2H-MoS2 (P63/mmc) with Zr on 12.5% of the Mo sites (2.3×10²¹ cm⁻³), bulk layered crystal, periodic array of neutral dopants, at the undoped r2SCAN+rVV10 lattice, no spin-orbit coupling by HSE06 on r2SCAN+rVV10 geometries (remark: not checked against measurements; its carriers are neither clearly free nor bound) -> K conduction valley energy referenced to the CBM in the undoped host 0.002 eV
2H-phase MoTe2 (P63/mmc) with 4.17% Os-for-Mo substitution (dopant concentration 5.4×10²⁰ cm⁻³), layered bulk, q = 0 dopants in a periodic supercell, cell fixed at the host r2SCAN+rVV10 lattice, dopant site mm2, spin-orbit coupling not included by TASK on r2SCAN+rVV10 geometries (remark: not checked against measurements) -> K conduction valley energy referenced to the CBM in the undoped host 0.027 eV, variation with doping of Ec,K − E_CBM -0.003 eV, depth of the K hole valley below the top of the valence band in the undoped host 0.038 eV, variation with doping of the valence-band valley depth at K below the VB maximum -0.002 eV
2H-phase MoS2 (P63/mmc) with 4.17% Ru-for-Mo substitution (dopant concentration 7.7×10²⁰ cm⁻³), layered bulk, q = 0 dopants in a periodic supercell, cell fixed at the host r2SCAN+rVV10 lattice, dopant site mm2, spin-orbit coupling not included by LAK on r2SCAN+rVV10 geometries (remark: not checked against measurements; another form is close in energy, and other methods may prefer it) -> K conduction valley energy referenced to the CBM in the undoped host 0.040 eV, variation with doping of Ec,K − E_CBM -0.022 eV
2H-phase MoS2 (P63/mmc) with 2.08% Si-for-S substitution (dopant concentration 7.7×10²⁰ cm⁻³), periodically doped bulk layered solid, neutral dopants, cell held at the pristine r2SCAN+rVV10 size and shape, no spin-orbit interaction by HSE06 on r2SCAN+rVV10 geometries (remark: not checked against measurements) -> K conduction valley energy referenced to the CBM in the undoped host 0.001 eV, variation with doping of Ec,K − E_CBM 0.031 eV